Calculated properties

HfAlGe (Cmcm), -0.75% isotropic strain within the (001) plane by r²SCAN → longest Hf bond length in the first coordination shell 3.282 Å, out-of-plane strain normal to (001) 0.705 %
HfRh5 (Cmmm), +1.5% biaxial strain in the (100) plane by r²SCAN → longest Hf bond length in the first coordination shell 2.839 Å, out-of-plane strain normal to (100) -1.538 %
ordered HfS₀.₅Te₁.₅ (C2/m), +1% isotropic strain within the (100) plane by r2SCAN+D3(BJ) (remark: doubtful: the result may have an error that comes from the set-up or the analysis) → longest Hf bond length in the first coordination shell 2.922 Å
HfZr₅GaSb₂ (Amm2) by r²SCAN → longest Hf bond length in the first coordination shell 3.330 Å
Hf₃Zr₂N₄ (C2/m), at 7.5 GPa by r²SCAN → longest Hf bond length in the first coordination shell 2.262 Å, relative change in volume ΔV/V0 -2.987 %
Sc₃HfCo₄ (Pmmm), -1.5% isotropic strain within the (001) plane by PBEsol → longest Hf bond length in the first coordination shell 2.634 Å, out-of-plane strain normal to (001) 1.357 %
HfNb₃In₂ (P1) by r²SCAN → longest Hf bond length in the first coordination shell 3.618 Å